crystal  symmetry  case  functional  ionization energy [eV]
ZnInPTe  No. 160  (112̄0) surface plane  r2SCAN  5.4
RhTiSbO6  P42nm  (110) surface  r2SCAN  6.4
pyrochlore yttrium pyrogermanate  No. 227  (211) surface plane  r2SCAN  6.1
Ra2SiO4  C2/m  (100) surface  r2SCAN  3.2
spinel magnesium ferrite  -  (310) surface plane  r2SCAN+U  5.7
K₄Zn₇Sn₆Sb₁₀  No. 161  (112̄0) surface plane  r2SCAN  4.0
alpha-NaVO3  C2/c  (110) surface  r2SCAN+rVV10  7.2
calcium-ferrite-type CaGa₂O₄  -  (100) surface plane  r2SCAN  4.4
Y₂Sc₄O₉  No. 185  (112̄0) surface plane  r2SCAN  5.9
half-Heusler ScNiBi  F-43m  (110) surface, no spin  r2SCAN  3.8
ScIr(BO₃)₂  No. 148  (101̄4) surface plane  r2SCAN  5.5
HOF  No. 19  (011) surface plane  r2SCAN+rVV10  8.4
spinel dilithium molybdate  -  (100) surface plane  PBEsol  7.4
Ac₂Ge₂O₇  No. 2  (010) surface plane  r2SCAN  6.7
KNi₂CoO₆  No. 12  (001) surface plane, treated as non-magnetic  r2SCAN+U  3.5
schafarzikite-type zinc antimonite  -  (110) surface plane  r2SCAN+rVV10  6.4
MgMnGe₃O₈  No. 186  (112̄0) surface plane  r2SCAN+U  5.8
KAuO2  Cmce  (010) surface  r2SCAN  4.3
Ga₂Ti₂O₇  No. 87  (110) surface plane  r2SCAN  7.0
CdZn₃Se₄  No. 5  (102) surface plane  r2SCAN+rVV10  6.0
TlGaGeSiO₆  No. 88  (001) surface plane  r2SCAN  5.4
Ca₃Al₂Sb₄  No. 58  (100) surface plane  r2SCAN  3.7
K₄ZnSeS₂  No. 4  (100) surface plane  r2SCAN  3.1
Y2NiGeO6  P21/c  (112) surface  r2SCAN+U  6.3
BaZn2O3  Immm  (011) surface  r2SCAN  3.3
Cu₂MgO₄  No. 141  (001) surface plane  r2SCAN+U  6.1
Ga₂SiS  No. 122  (110) surface plane  r2SCAN  5.3
ZnBe4Te5  R3m  (11-20) surface  r2SCAN+rVV10  5.5
HgIn₂S₂  No. 164  (0001) surface plane  r2SCAN  6.4
Re2PS4I2  P-1  (001) surface  r2SCAN+rVV10  6.0
MgGa₂SiP₄  No. 121  (102) surface plane  r2SCAN  5.6
CaMnO3  Pnma  (121) surface  r2SCAN+U  6.6